DFT results

amorphous phase of In-Ga-Zn-O with 2:1:3 cation stoichiometry, O atom (bonded to 4 In; 2.84 Å from the defect) at an O vacancy holding one H (charge +1; as H on metal; the missing O was bonded to 1 In, 1 Ga and 1 Zn; nearest metals Zn at 1.9 Å, In at 2.2 Å, In at 3.0 Å, Zn at 3.1 Å and Zn at 3.1 Å) | DFT-r2SCAN (remark: not checked against measurements; a learned potential made the glass; includes a lasting rearrangement of the glass; without the cell's charged background, about 0.2 eV higher per unit of positive charge; with the core hole its sign may differ) | O 1s binding energy shift in the initial-state approximation, relative to the O mean in the pristine film: 0.12 eV | initial-state O 1s core-level binding energy shift relative to the same atom in the defect-free structure: 0.10 eV
amorphous phase of In-Ga-Zn-O with 1:1:4 cation stoichiometry, O atom (bonded to 1 Ga and 3 Zn; 2.79 Å from the defect) at an O vacancy with one H 4.2 Å away (charge -1; as H on metal; the missing O was bonded to 1 In and 3 Zn; the metals nearest to the vacant site are Ga at 1.5 Å, In at 1.8 Å, Zn at 2.5 Å, Zn at 2.6 Å and Zn at 3.3 Å) | DFT-r2SCAN (remark: not checked against measurements; a learned potential made the glass; metals trap two of the electrons, and in HSE06 such forms are almost never as stable as charge +1; without the cell's charged background, about 0.2 eV higher per unit of positive charge; with the core hole its sign may differ) | O 1s binding energy shift in the initial-state approximation, relative to the O mean in the pristine film: -0.20 eV | initial-state O 1s core-level binding energy shift relative to the same atom in the defect-free structure: 0.18 eV
In-Zn-O in the amorphous phase (In:Zn at. ratio 1:3), O atom (bonded to 3 In and 1 Zn; 3.96 Å from the defect) at interstitial H (charge +1; as a hydroxyl; nearest metals Zn at 2.3 Å, Zn at 2.4 Å, In at 2.7 Å, Zn at 2.9 Å and Zn at 3.2 Å) | DFT-r2SCAN (remark: not checked against measurements; a learned potential made the glass; includes a lasting rearrangement of the glass; without the cell's charged background, about 0.2 eV higher per unit of positive charge; with the core hole its sign may differ) | O 1s binding energy shift in the initial-state approximation, relative to the O mean in the pristine film: -0.15 eV | initial-state O 1s core-level binding energy shift relative to the same atom in the defect-free structure: -0.17 eV
Ga-Zn-O in the amorphous phase (Ga:Zn at. ratio 1:5), O atom (bonded to 4 Zn; 2.84 Å from the defect) at interstitial H (charge -1; as H on metal; nearest metals Zn at 1.6 Å, Zn at 1.7 Å, Zn at 2.7 Å, Zn at 2.9 Å and Zn at 3.0 Å) | DFT-r2SCAN (remark: not checked against measurements; a learned potential made the glass; usually not the lowest form at this charge; includes a lasting rearrangement of the glass; without the cell's charged background, about 0.2 eV higher per unit of positive charge; with the core hole its sign may differ) | O 1s binding energy shift in the initial-state approximation, relative to the O mean in the pristine film: 0.26 eV | initial-state O 1s core-level binding energy shift relative to the same atom in the defect-free structure: 0.10 eV
amorphous In-Zn oxide (In:Zn = 1:5), O atom (bonded to 4 Zn; 3.55 Å from the defect) at an O vacancy holding one H (charge +1; as H on metal; the missing O was bonded to 1 In and 3 Zn; nearest metals Zn at 2.0 Å, Zn at 2.2 Å, In at 2.6 Å, Zn at 2.7 Å and Zn at 3.2 Å) | DFT-r2SCAN (remark: not checked against measurements; a learned potential made the glass; without the cell's charged background, about 0.2 eV higher per unit of positive charge; with the core hole its sign may differ) | O 1s binding energy shift in the initial-state approximation, relative to the O mean in the pristine film: 0.10 eV | initial-state O 1s core-level binding energy shift relative to the same atom in the defect-free structure: 0.08 eV
amorphous Ga-Zn oxide (Ga:Zn = 5:1), O atom (bonded to 3 Ga; 2.61 Å from the defect) at interstitial H (charge -1; as H on metal; nearest metals Ga at 1.5 Å, Zn at 2.1 Å, Ga at 2.5 Å, Ga at 2.8 Å and Ga at 2.9 Å) | DFT-r2SCAN (remark: not checked against measurements; a learned potential made the glass; usually not the lowest form at this charge; without the cell's charged background, about 0.2 eV higher per unit of positive charge; with the core hole its sign may differ) | O 1s binding energy shift in the initial-state approximation, relative to the O mean in the pristine film: -0.06 eV | initial-state O 1s core-level binding energy shift relative to the same atom in the defect-free structure: 0.11 eV
InGaZnO<sub>4</sub> quenched into the amorphous state at 3 K ps⁻¹, O atom (bonded to 1 In, 1 Ga and 2 Zn; 3.72 Å from the defect) at interstitial H (charge +1; as a hydroxyl; nearest metals Ga at 2.4 Å, Zn at 2.5 Å, In at 2.6 Å, In at 3.1 Å and Zn at 3.1 Å) | DFT-r2SCAN (remark: not checked against measurements; a learned potential made the glass; without the cell's charged background, about 0.2 eV higher per unit of positive charge; with the core hole its sign may differ) | O 1s binding energy shift in the initial-state approximation, relative to the O mean in the pristine film: 0.14 eV | initial-state O 1s core-level binding energy shift relative to the same atom in the defect-free structure: 0.23 eV
In-Zn-O in the amorphous phase (In:Zn at. ratio 1:1), O atom (bonded to 2 In and 2 Zn; 3.09 Å from the defect) at an O vacancy holding one H (charge -1; as H on metal; the missing O was bonded to 1 In and 2 Zn; nearest metals Zn at 1.7 Å, In at 1.9 Å, Zn at 2.0 Å, Zn at 3.1 Å and Zn at 3.4 Å) | DFT-r2SCAN (remark: not checked against measurements; a learned potential made the glass; it may ionize in a larger cell; metals trap two of the electrons, and in HSE06 such forms are almost never as stable as charge +1; without the cell's charged background, about 0.2 eV higher per unit of positive charge; with the core hole its sign may differ) | O 1s binding energy shift in the initial-state approximation, relative to the O mean in the pristine film: 0.21 eV | initial-state O 1s core-level binding energy shift relative to the same atom in the defect-free structure: 0.04 eV
amorphous Ga-Zn oxide (Ga:Zn = 2:1), O atom (bonded to 2 Ga and 1 Zn; 2.64 Å from the defect) at an O vacancy (charge +2; the missing O was bonded to 2 Ga and 1 Zn; nearest metals Zn at 2.4 Å, Ga at 2.5 Å, Ga at 2.8 Å, Ga at 2.9 Å and Zn at 3.3 Å) | DFT-r2SCAN (remark: not checked against measurements; a learned potential made the glass; without the cell's charged background, about 0.2 eV higher per unit of positive charge; with the core hole its sign may differ) | O 1s binding energy shift in the initial-state approximation, relative to the O mean in the pristine film: 0.33 eV | initial-state O 1s core-level binding energy shift relative to the same atom in the defect-free structure: 0.40 eV
amorphous phase of In-Ga-Zn-O with 1:4:1 cation stoichiometry, O atom (bonded to 2 In and 1 Ga; 3.05 Å from the defect) at interstitial H (charge -1; as a hydroxyl; nearest metals Zn at 2.7 Å, In at 2.7 Å, In at 3.1 Å, Zn at 3.2 Å and Ga at 3.3 Å) | DFT-r2SCAN (remark: not checked against measurements; a learned potential made the glass; metals trap two of the electrons, and in HSE06 such forms are almost never as stable as charge +1; without the cell's charged background, about 0.2 eV higher per unit of positive charge; with the core hole its sign may differ) | O 1s binding energy shift in the initial-state approximation, relative to the O mean in the pristine film: -0.34 eV | initial-state O 1s core-level binding energy shift relative to the same atom in the defect-free structure: 0.25 eV
amorphous phase of In-Ga-Zn-O with 1:3:6 cation stoichiometry, O atom (bonded to 1 In and 2 Zn; 3.17 Å from the defect) at interstitial H (charge -1; as a hydroxyl; nearest metals Zn at 2.6 Å, Zn at 2.7 Å, Zn at 2.9 Å, Ga at 3.0 Å and In at 3.2 Å) | DFT-r2SCAN (remark: not checked against measurements; a learned potential made the glass; it may ionize in a larger cell; metals trap two of the electrons, and in HSE06 such forms are almost never as stable as charge +1; without the cell's charged background, about 0.2 eV higher per unit of positive charge; with the core hole its sign may differ) | O 1s binding energy shift in the initial-state approximation, relative to the O mean in the pristine film: -0.56 eV | initial-state O 1s core-level binding energy shift relative to the same atom in the defect-free structure: 0.10 eV
amorphous phase of In-Ga-Zn-O with 2:3:1 cation stoichiometry, O atom (bonded to 1 Ga and 2 Zn; 3.08 Å from the defect) at an O vacancy (charge +2; the missing O was bonded to 2 In and 1 Ga; nearest metals In at 1.7 Å, Ga at 2.1 Å, In at 2.5 Å, Ga at 2.8 Å and Zn at 3.0 Å) | DFT-r2SCAN (remark: not checked against measurements; a learned potential made the glass; includes a lasting rearrangement of the glass; without the cell's charged background, about 0.2 eV higher per unit of positive charge; with the core hole its sign may differ) | O 1s binding energy shift in the initial-state approximation, relative to the O mean in the pristine film: 0.29 eV | initial-state O 1s core-level binding energy shift relative to the same atom in the defect-free structure: 0.35 eV
In-Ga-O in the amorphous phase (In:Ga at. ratio 2:1), O atom (bonded to 4 In; 3.29 Å from the defect) at an O vacancy (charge +2; the missing O was bonded to 1 In and 2 Ga; nearest metals Ga at 2.1 Å, Ga at 2.2 Å, In at 2.3 Å, Ga at 3.2 Å and In at 3.5 Å) | DFT-r2SCAN (remark: not checked against measurements; a learned potential made the glass; without the cell's charged background, about 0.2 eV higher per unit of positive charge; with the core hole its sign may differ) | O 1s binding energy shift in the initial-state approximation, relative to the O mean in the pristine film: 0.32 eV | initial-state O 1s core-level binding energy shift relative to the same atom in the defect-free structure: 0.13 eV
amorphous phase of In-Ga-Zn-O with 3:2:1 cation stoichiometry, O atom (neighbours In at 2.06 Å (which has 6 O), In at 2.06 Å (6 O), In at 2.13 Å (6 O); 3.76 Å from the defect) at interstitial H (charge -1; as H on metal; nearest metals Ga at 1.5 Å, In at 2.3 Å, Ga at 3.4 Å, Ga at 3.7 Å and Zn at 3.8 Å) | DFT-r2SCAN (remark: not checked against measurements; a learned potential made the glass; usually not the lowest form at this charge; includes a lasting rearrangement of the glass; without the cell's charged background, about 0.2 eV higher per unit of positive charge; with the core hole its sign may differ) | O 1s binding energy shift in the initial-state approximation, relative to the O mean in the pristine film: -0.87 eV | initial-state O 1s core-level binding energy shift relative to the same atom in the defect-free structure: -0.66 eV
amorphous In-Zn oxide (In:Zn = 1:2), O atom (bonded to 1 In and 3 Zn; 3.42 Å from the defect) at interstitial H (charge -1; as a hydroxyl; nearest metals Zn at 2.2 Å, Zn at 2.4 Å, Zn at 2.5 Å, Zn at 2.5 Å and Zn at 2.6 Å) | DFT-r2SCAN (remark: not checked against measurements; a learned potential made the glass; it may ionize in a larger cell; metals trap two of the electrons, and in HSE06 such forms are almost never as stable as charge +1; includes a lasting rearrangement of the glass; without the cell's charged background, about 0.2 eV higher per unit of positive charge; with the core hole its sign may differ) | O 1s binding energy shift in the initial-state approximation, relative to the O mean in the pristine film: -0.05 eV | initial-state O 1s core-level binding energy shift relative to the same atom in the defect-free structure: 0.07 eV
amorphous phase of In-Ga-Zn-O with 1:2:1 cation stoichiometry, O atom (bonded to 1 In and 2 Ga; 2.87 Å from the defect) at an O vacancy holding one H (charge +1; as H on metal; the missing O was bonded to 2 Ga and 1 Zn; nearest metals Ga at 1.7 Å, Zn at 2.2 Å, Ga at 2.9 Å, Ga at 3.0 Å and Zn at 3.3 Å) | DFT-r2SCAN (remark: not checked against measurements; a learned potential made the glass; includes a lasting rearrangement of the glass; without the cell's charged background, about 0.2 eV higher per unit of positive charge; with the core hole its sign may differ) | O 1s binding energy shift in the initial-state approximation, relative to the O mean in the pristine film: 0.38 eV | initial-state O 1s core-level binding energy shift relative to the same atom in the defect-free structure: 0.22 eV
amorphous In-Ga-Zn oxide (In:Ga:Zn = 4:1:1), O atom (bonded to 2 In and 2 Zn; 2.97 Å from the defect) at an O vacancy (charge 0; the missing O was bonded to 3 In and 2 Zn; nearest metals In at 1.5 Å, In at 2.3 Å, In at 2.4 Å, Zn at 2.4 Å and Zn at 2.5 Å) | DFT-r2SCAN (remark: not checked against measurements; a learned potential made the glass; with the core hole its sign may differ) | O 1s binding energy shift in the initial-state approximation, relative to the O mean in the pristine film: 0.50 eV | initial-state O 1s core-level binding energy shift relative to the same atom in the defect-free structure: 0.25 eV
amorphous phase of In-Ga-Zn-O with 2:1:2 cation stoichiometry, O atom (bonded to 3 In and 1 Zn; 2.99 Å from the defect) at interstitial H (charge -1; as a hydroxyl; nearest metals Zn at 2.4 Å, In at 2.5 Å, Zn at 2.7 Å, In at 2.9 Å and In at 3.0 Å) | DFT-r2SCAN (remark: not checked against measurements; a learned potential made the glass; it may ionize in a larger cell; metals trap two of the electrons, and in HSE06 such forms are almost never as stable as charge +1; without the cell's charged background, about 0.2 eV higher per unit of positive charge; with the core hole its sign may differ) | O 1s binding energy shift in the initial-state approximation, relative to the O mean in the pristine film: 0.07 eV | initial-state O 1s core-level binding energy shift relative to the same atom in the defect-free structure: -0.10 eV
In-Ga-O in the amorphous phase (In:Ga at. ratio 3:1), O atom (bonded to 1 In and 2 Ga; 3.30 Å from the defect) at interstitial H (charge +1; as a hydroxyl; nearest metals Ga at 2.2 Å, In at 2.6 Å, In at 2.6 Å, In at 2.7 Å and In at 2.7 Å) | DFT-r2SCAN (remark: not checked against measurements; a learned potential made the glass; without the cell's charged background, about 0.2 eV higher per unit of positive charge; with the core hole its sign may differ) | O 1s binding energy shift in the initial-state approximation, relative to the O mean in the pristine film: -0.08 eV | initial-state O 1s core-level binding energy shift relative to the same atom in the defect-free structure: 0.20 eV
amorphous In-Ga oxide (In:Ga = 1:2), O atom (bonded to 1 In and 2 Ga; 3.46 Å from the defect) at an O vacancy (charge +2; the missing O was bonded to 1 In and 2 Ga; nearest metals Ga at 2.0 Å, Ga at 2.1 Å, In at 2.2 Å, Ga at 3.3 Å and Ga at 3.5 Å) | DFT-r2SCAN (remark: not checked against measurements; a learned potential made the glass; without the cell's charged background, about 0.2 eV higher per unit of positive charge; with the core hole its sign may differ) | O 1s binding energy shift in the initial-state approximation, relative to the O mean in the pristine film: -0.19 eV | initial-state O 1s core-level binding energy shift relative to the same atom in the defect-free structure: 0.03 eV
amorphous phase of In-Ga-Zn-O with 5:1:6 cation stoichiometry, O atom (bonded to 1 In and 3 Zn; 2.89 Å from the defect) at interstitial H (charge +1; as a hydroxyl; nearest metals In at 2.6 Å, Zn at 2.7 Å, In at 2.8 Å, In at 2.8 Å and Ga at 2.9 Å) | DFT-r2SCAN (remark: not checked against measurements; a learned potential made the glass; without the cell's charged background, about 0.2 eV higher per unit of positive charge; with the core hole its sign may differ) | O 1s binding energy shift in the initial-state approximation, relative to the O mean in the pristine film: 0.26 eV | initial-state O 1s core-level binding energy shift relative to the same atom in the defect-free structure: 0.03 eV
a-Ga<sub>2</sub>O<sub>3</sub>, O atom (bonded to 3 Ga; 3.10 Å from the defect) at an O vacancy with one H 3.0 Å away (charge -1; as H on metal; the missing O was bonded to 3 Ga; the metals nearest to the vacant site are Ga at 1.0 Å, Ga at 1.8 Å, Ga at 2.5 Å, Ga at 3.0 Å and Ga at 3.2 Å) | DFT-r2SCAN (remark: not checked against measurements; a learned potential made the glass; metals trap two of the electrons; includes a lasting rearrangement of the glass; without the cell's charged background, about 0.2 eV higher per unit of positive charge; with the core hole its sign may differ) | O 1s binding energy shift in the initial-state approximation, relative to the O mean in the pristine film: 0.23 eV | initial-state O 1s core-level binding energy shift relative to the same atom in the defect-free structure: -0.27 eV
amorphous phase of In-Ga-Zn-O with 3:1:1 cation stoichiometry, O atom (bonded to 3 In; 3.78 Å from the defect) at an O vacancy (charge 0; the missing O was bonded to 2 In and 2 Zn; nearest metals Zn at 1.4 Å, Zn at 1.5 Å, In at 2.4 Å, In at 2.6 Å and Zn at 3.6 Å) | DFT-r2SCAN (remark: not checked against measurements; a learned potential made the glass; with the core hole its sign may differ) | O 1s binding energy shift in the initial-state approximation, relative to the O mean in the pristine film: -0.02 eV | initial-state O 1s core-level binding energy shift relative to the same atom in the defect-free structure: -0.07 eV
amorphous phase of In-Ga-Zn-O with 1:1:2 cation stoichiometry, O atom (bonded to 3 In and 1 Zn; 3.74 Å from the defect) at interstitial H (charge -1; as a hydroxyl; nearest metals Ga at 2.3 Å, Ga at 2.4 Å, In at 2.8 Å, In at 2.8 Å and Zn at 2.9 Å) | DFT-r2SCAN (remark: not checked against measurements; a learned potential made the glass; it may ionize in a larger cell; metals trap two of the electrons, and in HSE06 such forms are almost never as stable as charge +1; includes a lasting rearrangement of the glass; without the cell's charged background, about 0.2 eV higher per unit of positive charge; with the core hole its sign may differ) | O 1s binding energy shift in the initial-state approximation, relative to the O mean in the pristine film: -0.24 eV | initial-state O 1s core-level binding energy shift relative to the same atom in the defect-free structure: -0.01 eV
In-Zn-O in the amorphous phase (In:Zn at. ratio 2:1), O atom (of a hydroxyl; neighbours In at 2.17 Å (which has 6 O), In at 2.20 Å (6 O); H at 0.972 Å; 0.97 Å from the defect) at interstitial H (charge -1; as a hydroxyl; nearest metals In at 2.4 Å, In at 2.6 Å, Zn at 2.7 Å, Zn at 2.7 Å and In at 2.8 Å) | DFT-r2SCAN (remark: not checked against measurements; a learned potential made the glass; it may ionize in a larger cell; metals trap two of the electrons, and in HSE06 such forms are almost never as stable as charge +1; without the cell's charged background, about 0.2 eV higher per unit of positive charge; with the core hole its sign may differ) | O 1s binding energy shift in the initial-state approximation, relative to the O mean in the pristine film: 0.76 eV | initial-state O 1s core-level binding energy shift relative to the same atom in the defect-free structure: 0.92 eV
In-Ga-O in the amorphous phase (In:Ga at. ratio 1:5), O atom (bonded to 1 In and 3 Ga; 2.97 Å from the defect) at an O vacancy holding one H (charge -1; as H on metal; the missing O was bonded to 3 Ga; nearest metals Ga at 1.8 Å, Ga at 1.8 Å, Ga at 2.6 Å, Ga at 3.4 Å and Ga at 3.5 Å) | DFT-r2SCAN (remark: not checked against measurements; a learned potential made the glass; metals trap two of the electrons, and in HSE06 such forms are almost never as stable as charge +1; includes a lasting rearrangement of the glass; without the cell's charged background, about 0.2 eV higher per unit of positive charge; with the core hole its sign may differ) | O 1s binding energy shift in the initial-state approximation, relative to the O mean in the pristine film: 0.39 eV | initial-state O 1s core-level binding energy shift relative to the same atom in the defect-free structure: -0.01 eV
amorphous Ga-Zn oxide (Ga:Zn = 1:1), O atom (bonded to 1 Ga and 3 Zn; 3.20 Å from the defect) at an O vacancy holding one H (charge +1; as H on metal; the missing O was bonded to 2 Ga and 1 Zn; nearest metals Ga at 1.8 Å, Zn at 2.0 Å, Ga at 3.1 Å, Ga at 3.5 Å and Zn at 3.6 Å) | DFT-r2SCAN (remark: not checked against measurements; a learned potential made the glass; without the cell's charged background, about 0.2 eV higher per unit of positive charge; with the core hole its sign may differ) | O 1s binding energy shift in the initial-state approximation, relative to the O mean in the pristine film: 0.47 eV | initial-state O 1s core-level binding energy shift relative to the same atom in the defect-free structure: -0.07 eV
amorphous phase of In-Ga-Zn-O with 10:1:1 cation stoichiometry, O atom (neighbours Ga at 1.84 Å (which has 4 O), In at 2.02 Å (6 O), In at 2.10 Å (6 O); 2.98 Å from the defect) at an O vacancy (charge 0; the missing O was bonded to 2 Ga and 1 Zn; nearest metals Ga at 1.5 Å, Ga at 1.7 Å, Zn at 2.1 Å, Ga at 3.2 Å and In at 3.5 Å) | DFT-r2SCAN (remark: not checked against measurements; a learned potential made the glass; it may ionize in a larger cell; with the core hole its sign may differ) | O 1s binding energy shift in the initial-state approximation, relative to the O mean in the pristine film: -0.58 eV | initial-state O 1s core-level binding energy shift relative to the same atom in the defect-free structure: -0.55 eV
amorphous In-Ga oxide (In:Ga = 1:1), O atom (bonded to 2 In and 1 Ga; to 2 In and 2 Ga without the defect; 2.91 Å from the defect) at an O vacancy holding two H (charge +2; as one H on metal and a hydroxyl; the missing O was bonded to 2 In and 2 Ga; nearest metals Ga at 2.0 Å, In at 2.3 Å, Ga at 2.3 Å, In at 3.0 Å and In at 3.3 Å) | DFT-r2SCAN (remark: not checked against measurements; a learned potential made the glass; without the cell's charged background, about 0.2 eV higher per unit of positive charge; with the core hole its sign may differ) | O 1s binding energy shift in the initial-state approximation, relative to the O mean in the pristine film: -0.12 eV | initial-state O 1s core-level binding energy shift relative to the same atom in the defect-free structure: -0.21 eV
amorphous In-Ga-Zn oxide (In:Ga:Zn = 1:3:2), O atom (bonded to 2 Ga and 1 Zn; 2.87 Å from the defect) at an O vacancy (charge 0; the missing O was bonded to 2 Ga and 2 Zn; nearest metals Zn at 1.5 Å, Ga at 1.5 Å, Zn at 2.3 Å, Ga at 2.3 Å and Ga at 3.5 Å) | DFT-r2SCAN (remark: not checked against measurements; a learned potential made the glass; with the core hole its sign may differ) | O 1s binding energy shift in the initial-state approximation, relative to the O mean in the pristine film: -0.21 eV | initial-state O 1s core-level binding energy shift relative to the same atom in the defect-free structure: -0.38 eV
In-Zn-O in the amorphous phase (In:Zn at. ratio 5:1), O atom (bonded to 4 In; 2.22 Å from the defect) at interstitial H (charge -1; as H on metal; nearest metals In at 1.8 Å, In at 1.9 Å, In at 2.1 Å, Zn at 3.1 Å and In at 3.4 Å) | DFT-r2SCAN (remark: not checked against measurements; a learned potential made the glass; the structure isn't a minimum in HSE06; usually not the lowest form at this charge; without the cell's charged background, about 0.2 eV higher per unit of positive charge; with the core hole its sign may differ) | O 1s binding energy shift in the initial-state approximation, relative to the O mean in the pristine film: -0.07 eV | initial-state O 1s core-level binding energy shift relative to the same atom in the defect-free structure: -0.36 eV